First-principles data

ωB97X-D3(BJ) predicts that the transition state of the gas-phase protolysis Nb(N(CH3)2)5 + CH3CH(CH3)OH → Nb(CH3CH(CH3)O)(N(CH3)2)4 + HN(CH3)2 (singlet path) has a forming H–N bond length of 1.46 Å and a Mayer bond order of the incipient H···N bond of 0.26.

DD-PBE0 on HSE06 geometries gives B_Si-Ti_Si in beta-trisilicon tetranitride (charge 0, spin 1/2, about Cs symmetry, nucleus: N with 1 B at 1.57 Å and 2 Si at 1.73 Å, 2.55 Å from the atom with the most spin, mean of 2 alike) an a_iso(¹⁴N) of 4.30 MHz, a ¹⁴N anisotropic hyperfine constant b (A∥ = a + 2b) of 2.12 MHz, an e²Qq/h (¹⁴N) of -2.52 MHz and a Voronoi spin population of the atom of 0.035 electrons.

HSE06 gives Ga_Al-Hf_Al in theta-aluminum(III) oxide (#12) (charge 0, spin 1/2, on the Al site with 4 O at a mean 1.77 Å and the Al site with 6 O at a mean 1.93 Å, about C1 symmetry, nucleus: Al with 6 O at 1.79 to 2.01 Å, 3.06 Å from the atom with the most spin) (remark: this charge is never the stable one; the isotropic part lacks core polarization) an isotropic hyperfine parameter a for ²⁷Al of 63.7 MHz and a ²⁷Al anisotropic hyperfine constant b (A∥ = a + 2b) of 2.32 MHz.

transition-state theory with Eckart tunneling on r2SCAN-D4//ωB97X-D3(BJ) predicts that the gas-phase oxidative addition CuCl + HBr → CuHBrCl (remark: the same calculation in ωB97M-V missed its lab check on rates; needs a change of spin, so may be far slower; may be far slower at low pressure; a path in another spin may be far faster) has a log10(k_∞/cm³ molecule⁻¹ s⁻¹) at 100 °C on the triplet surface of -34.4, a log10(k_∞/cm³ molecule⁻¹ s⁻¹) at 200 °C on the triplet surface of -29.4, a log10(k_∞/cm³ molecule⁻¹ s⁻¹) at 300 °C on the triplet surface of -26.2 and a log10(k_∞/cm³ molecule⁻¹ s⁻¹) at 400 °C on the triplet surface of -23.9.